DFT results

## intermediate in the aqueous cleavage of the Si-Si bond of SiF3-SiH3 (a cluster model of silicon) by HF, 3 further explicit waters, etchant at 1 mol/L, associative path; at this point: adduct
ωB97M-V/SMD//B3LYP-D4 results
Si-Si Wiberg bond order (bond to the leaving group): 0.90
intrinsic atomic orbital charge on the central Si: 1.67 e
intrinsic atomic orbital charge on the leaving Si: 0.30 e

## clean Si(100) (p(2×2), buckled dimers), one impact of a neutral 15 eV Ar atom, target at 0 K, bombarded at normal incidence, line of incidence 1.79 Å from Si in the surface plane and 0.84 Å from Si 1.4 Å beneath it, depth zero at the highest host atom, negative on the vacuum side
r2SCAN molecular dynamics results
remark: one trajectory, not a mean
kinetic energy of the projectile (at 1.3 fs): 15.00 eV
kinetic energy of the projectile (at 8.9 fs): 14.90 eV
kinetic energy of the projectile (at 16.6 fs): 14.46 eV
kinetic energy of the projectile (at 24.5 fs): 13.19 eV
kinetic energy of the projectile (at 33 fs): 10.71 eV
kinetic energy of the projectile (at 42.6 fs): 7.76 eV

## melt-quenched amorphous InGaZnO4 (quench rate 3 K/ps), O atom (bonded to 2 In, 1 Ga and 1 Zn; 2.71 Å from the defect) at interstitial H (charge -1; as H on metal; nearest metals Zn at 1.6 Å, Zn at 1.9 Å, In at 2.5 Å, Zn at 2.7 Å and In at 2.8 Å)
LAK on r2SCAN geometries results
remark: such values missed their lab check; a learned potential made the glass; usually not the lowest form at this charge; includes a lasting rearrangement of the glass; the sign means little, as η is near 1
quadrupole coupling C_Q of ¹⁷O: -2.29 MHz

## w-Al0.67Sc0.33N:B with B at 8.33% of cation sites, (0001) epitaxial film, +3% biaxial strain, alloy modeled by one Al28Sc16B4N48 SQS
r2SCAN+rVV10 results
effective coordination number of Al: 4.0
mean bond length of Al: 1.924 Å
effective coordination number of Sc: 4.3
mean bond length of Sc: 2.122 Å
effective coordination number of B: 2.9
mean bond length of B: 1.519 Å

## α-cristobalite SiO2(101) surface with 4.9 single silanol groups per nm², band of the Si-O stretch of OH bonded to Si (mixed with the motion of the slab's own bonds; 2 modes per cell) at the reacting site before the step Hf-O-H* + SiCl4 → Hf-O-SiCl3* + HCl (earlier: HfCl4 binds at O-H and loses Cl as HCl, then H2O replaces the grafted group's Cl with OH, releasing HCl (three times)), cell area 1.6 nm²
r2SCAN+rVV10 results
remark: not checked against measurements
infrared intensity (per cell, field normal to the surface): 110 km/mol

## the gas-phase reaction MoCl5 + cyclo[OSiH2OSiH2OSiH2OSiH2] → Mo(OSiH2OSiH2OSiH2OSiH2Cl)Cl4, second reactant: a molecular model of a siloxane ring of four Si; surface modeled: silica
ωB97X-D3(BJ) results
reaction entropy at 298 K and 1 bar: -175.4 J/(mol K)
zero-point contribution to the reaction enthalpy: 2.4 kJ/mol

## CH3CCH* → CH3CC* + H* on Ir(111)
harmonic transition-state theory on r2SCAN+rVV10//rev-vdW-DF2 results
remark: the same calculation in rev-vdW-DF2 missed its lab check on barriers
log10 of the forward rate constant in s⁻¹ (200 °C): 1.9
log10 of the forward rate constant in s⁻¹ (300 °C): 4.0
log10 of the forward rate constant in s⁻¹ (400 °C): 5.5
log10 of the backward rate constant in s⁻¹ (300 °C, per site at unit coverages): 5.8
log10 of the reaction probability per collision from the gas (300 °C): 0.0

## ferroelectric orthorhombic HfO2, F at the O position (F_O), 3-fold Hf-coordinated O site, mean distance 2.10 Å, total magnetic moment 1 μB for q = 0 and 0 μB for q = -1, metastable configuration for q = 0
HSE results
remark: one charge is never the lowest (negative U)
mass-weighted displacement ΔQ between the charge states (0/-1): 5.54 amu^½ Å
largest displacement of an atom between the charge states (0/-1): 0.45 Å

## Cl-covered Mo(321) surface (atomic Cl adlayer), surface cell area 1.11 nm²
rev-vdW-DF2 results
remark: a forced packing, past saturation
work function (16.2 per nm²): 4.86 eV
mean Bader charge per adsorbate (16.2 per nm²): -0.50 e

## isolated neutral Mn–Mn atom pair, spin-polarized (unrestricted), lowest state found
scalar-relativistic r2SCAN results
remark: spin-contaminated, so the true ground state's may differ
net number of unpaired spins (2.4 Å apart): 10

## sodium on the boron site in freestanding monolayer h-BN
HSE results
remark: such values missed their lab check
transition level above valence band (+1/0): -0.01 eV
transition level relative to the vacuum level (+1/0): -6.58 eV
transition level above valence band (0/-1): 3.29 eV
transition level relative to the vacuum level (0/-1): -3.28 eV
transition level above valence band (-1/-2): 5.49 eV
transition level relative to the vacuum level (-1/-2): -1.08 eV

## (11-20) surface of α-AlF3, ligand transfer F* + TiCl4 → Cl* + TiFCl3, which hands Cl to a top Al atom (originally bonded to 5 F), 1.39 nm² surface cell
rev-vdW-DF2//r2SCAN+rVV10 results
remark: r2SCAN+rVV10 missed its lab check on barriers; a higher saddle may lie on the way; a lower path may exist
transition-state energy (relative to the separated reactants): -0.80 eV
reverse barrier (from the adsorbed products): 0.39 eV
overall barrier (largest rise from any state to a later one, desorption included): 1.31 eV

## bare Ru(0001), reaction HfCp2Me2 → C12H15Hf* + H* (by C-H scission; HfCp2Me2 = bis(cyclopentadienyl)dimethylhafnium) at a full inhibitor layer of pyridine (bound by pyridine → pyridine*; 2.5 per nm²), 1.57 nm² cell, gas at 10 Pa
transition-state theory on rev-vdW-DF2//r2SCAN+rVV10 results
remark: not checked against measurements; assumes that the H is carried off; the inhibitors move aside, over an unknown barrier; with estimated vibrations
log10 of the net rate per site in s⁻¹, ignoring competing reactions (150 °C): -13.8
log10 of the net rate per site in s⁻¹, ignoring competing reactions (250 °C): -11.9
log10 of the net rate per site in s⁻¹, ignoring competing reactions (350 °C): -10.5

## 180° domain boundary on (21-30) in wurtzite MgTe, array of kinks spaced 2.5 cells apart on an IDB*, wall moves as the kinks move
LDA on r2SCAN+rVV10 geometries results
remark: not checked against measurements
wall energy: 82.3 mJ/m²
barrier for the whole wall to move one step: 54.4 mJ/m²

## the reaction SiH3SiH* → SiH3* + SiH* on Si-terminated hexagonal MoSi2(10-11)
rev-vdW-DF2 results
remark: not checked against measurements; the surface itself rearranges
reaction energy (each species adsorbed separately): -0.45 eV

## gaseous MoI3
PBE0-D3(BJ) results
energy of the broken-symmetry doublet relative to the quartet: 65.4 kJ/mol

## amorphous TiO2 surface bearing 4.1 OH groups per nm², reaction O-H* + SiMe3(NMe2) → O-SiMe3* + HNMe2 (SiMe3(NMe2) = (dimethylamino)trimethylsilane), 1.46 nm² supercell
r2SCAN+rVV10 results
remark: one patch of a glass that a learned potential made
H-N distance at the transition state (a bond that the reaction forms): 1.02 Å
Si-O distance at the transition state (a bond that the reaction forms): 2.14 Å
O-H distance at the transition state (a bond that the reaction breaks): 1.97 Å
Si-N distance at the transition state (a bond that the reaction breaks): 1.94 Å
lower bound on the transition state's imaginary frequency: 69 cm-1
zero-point correction to the transition-state energy (relative to the separated reactants): 0.17 eV

## orthorhombic Pca21 HfO2 in which Y atoms clustered next to one another take 12.5% of the metal sites and 3.12% of the O atoms are removed to balance the charge, zero external stress, Hf28Y4O62 periodic cell, one domain, index 1 for the long axis and 3 for the polar axis, pointing along P relative to fluorite
r²SCAN results
remark: not checked against measurements
elastic constant C44: 75 GPa
elastic constant C55: 59 GPa
elastic constant C66: 100 GPa

## bare C54-TiSi2(001), F atom (in C4F3; bonded to C; one of 3 alike) of reacted hexafluorobutadiene (split into C4F3 (on Si and Ti) and 3 × F (on Ti)), coverage 0.64 per nm²
r2SCAN ΔSCF on r2SCAN+rVV10 geometries results
remark: its lab check passed, but had no case like this; the thin slab distorts; the surface is metastable, as it has a lower form; other products may be lower
core-level F 1s binding energy (from the Fermi level, calibrated to one measured line): 686.15 eV

## tetragonal Mo3B2 in P4/mbm
PBEsol + Boltzmann transport results
remark: the same calculation in r2SCAN missed its lab check
electron mean free path at 295 K, as ρλ over the phonon-limited resistivity (along a): 4.56 nm
electron mean free path at 295 K, as ρλ over the phonon-limited resistivity (along c): 3.92 nm
current-weighted electron mean free path at 295 K (along a): 5.07 nm
current-weighted electron mean free path at 295 K (along c): 4.51 nm

## amorphous Al2O3 surface bearing 7.2 OH groups per nm², full inhibitor layer of acetylacetone (enol) (bound by Hacac + OH* → C5H7O2* + H2O), 1.11 nm² surface unit cell, packing density 3.6 molecules/nm²
optB88-vdW//r2SCAN+rVV10 results
remark: r2SCAN+rVV10 missed its lab check on layers' densities and losses; one patch of a glass that a learned potential made; the slab has a lower form
mean reaction energy per molecule: -0.41 eV
reaction energy of putting back the most weakly held molecule: -0.04 eV

## tetragonal P42/nmc HfO2 with Al and Nb substituting 6.25% and 6.25% of the cations, respectively, in-plane lattice fixed to the polar phase's (001) plane at +2% biaxial strain, most stable orientation of this phase, one Hf28Al2Nb2O64 special quasirandom structure
LDA results
remark: not checked against measurements; the tetragonal cell is distorted, and is tetragonal only on average
calculated band gap (counting any defect levels): 3.36 eV

## hydroxylated m-ZrO2(-111) surface (4.5 bridging OH/nm²), reaction [C5H7O2]* + Ru(tmm)(CO)3 → [C5H7O2]Ru(tmm)(CO)2* + CO (Ru(tmm)(CO)3 = tricarbonyl(trimethylenemethane)ruthenium) at a full inhibitor layer of acetylacetone (enol) (bound by Hacac + OH* → C5H7O2* + H2O; 3.0 per nm²), less one molecule per cell,, cell footprint 1.33 nm², gas pressure set to 10 Pa
transition-state theory on r2SCAN+rVV10 results
remark: not checked against measurements; from a constrained structure, not a true saddle; the reference layer relaxed to a lower form; with estimated vibrations
log10 of the prefactor of the reaction from the adsorbed state in s⁻¹ (250 °C): 13.2
log10 of the rate constant of the reaction from the adsorbed state in s⁻¹ (250 °C): -9.6

## rhombohedral AgInSe2 in R-3m, r²SCAN geometry
GGA-PBEsol results
remark: it has a gap, or nearly one, in some functional, so may be no metal; the lattice has imaginary phonons at 295 K in one or more functionals
product ρλ of resistivity and mean free path (constant mean free path, along a): 38.9 ×10⁻¹⁶ Ω m²
product ρλ of resistivity and mean free path (constant mean free path, along c): 28.8 ×10⁻¹⁶ Ω m²
product ρλ of resistivity and mean free path (constant mean free path, from the conductivity's mean over directions): 34.8 ×10⁻¹⁶ Ω m²

## free pair of neutral tin and rhenium atoms, Φ = V/VC, with VC the bare-nucleus Coulomb repulsion, lowest electronic state found
scalar-relativistic r2SCAN results
remark: not checked against measurements
screening function (0.9 Å apart): 0.00758
screening function (1 Å apart): 0.00532

## CH2-bridged OSG (SiCOH) with CH2 at 25% of the bridging sites (modeled as Si32C16O48H32), reaction Si-O + HCl → Si-Cl + H-O of one molecule with one Si-O bond, for the bond with the lowest-lying transition state identified
r2SCAN on r2SCAN+rVV10 geometries results
remark: barely checked against measurements; the glass is a bond-switching model; probably about 0.2 eV too low, to judge by coupled cluster on molecules; the attacked bond doesn't fully break
activation barrier (from the molecule's lowest state beside the bond): 1.37 eV

## a 4-layer stack of WS2 in AbA BcB CbC BcB stacking, sites lettered from the bottom, anions in capitals
rev-vdW-DF2 results
remark: not checked against measurements
mean electrostatic potential at layer 2's atoms minus layer 1's (from the bottom): -52.3 mV
mean electrostatic potential at layer 3's atoms minus layer 2's (from the bottom): -0.8 mV
mean electrostatic potential at layer 4's atoms minus layer 3's (from the bottom): -8.1 mV

## monoclinic P21/c ZrO2 with 6.25% cation-site Ga doping and 1.56% of O sites vacant for charge compensation, in-plane lattice fixed to the polar phase's (001) plane at +2% biaxial strain, most stable orientation of this phase, one Zr30Ga2O63 special quasirandom structure
r2SCAN+rVV10 results
density: 5.746 g/cm³
effective polar phonon frequency: 345 cm-1

## Cl on O's site in amorphous In-Ga oxide (In:Ga = 1:2), at an O site originally bonded to Ga at 1.87 Å, Ga at 1.88 Å, Ga at 2.04 Å
DD-PBE0 results
remark: a learned potential made the glass; not checked against measurements; one site in one model
reaction energy of filling the O vacancy (negative if favourable) (from ½Cl2, charge 0 when empty and +1 when filled, Fermi level at the conduction band minimum): -1.47 eV
reaction energy of filling the O vacancy (negative if favourable) (from ½Cl2, charge +2 when empty and +1 when filled, Fermi level at the conduction band minimum): -2.02 eV

## wurtzite GaN in P63mc, interstitial F next to interstitial H, charge 0, atom: N with 1 H at 1.01 Å, 3 Ga at 1.89 to 1.97 Å and 1 F at 2.31 Å, 1.0 Å from the defect
HSE06 ΔSCF on r2SCAN geometries results
remark: such values missed their lab check
core-level N 1s binding-energy shift (relative to the perfect crystal): 0.49 eV

## amorphous In-Ga oxide (In:Ga = 3:1), O atom (bonded to 4 In; 3.06 Å from the defect) at interstitial H (charge -1; as H on metal; nearest metals In at 1.9 Å, In at 2.0 Å, Ga at 3.0 Å, In at 3.1 Å and In at 3.4 Å)
r²SCAN results
remark: not checked against measurements; a learned potential made the glass; usually not the lowest form at this charge; includes a lasting rearrangement of the glass; without the cell's charged background, about 0.2 eV higher per unit of positive charge; with the core hole its sign may differ
initial-state O 1s binding-energy shift (relative to its element's mean in the defect-free film): 0.06 eV
initial-state O 1s binding-energy shift (relative to the same atom without the defect): -0.13 eV

## electron-impact cracking of SiH2F2 gas to SiHF2⁺ + H + 2e⁻
PBE0-D3(BJ)//ωB97X-D3(BJ) results
remark: not checked against measurements
thermochemical threshold energy at 0 K: 12.37 eV